When a copper vacancy defect (v_Cu) in orthorhombic Cu2CdGeSe2S2 (Fmm2, orthorhombic) (at the chemical potential limit most favorable to the defect) is calculated with r²SCAN with HSE06 band edges, the energy of defect formation with the Fermi level at the gap centre is 0.30 eV.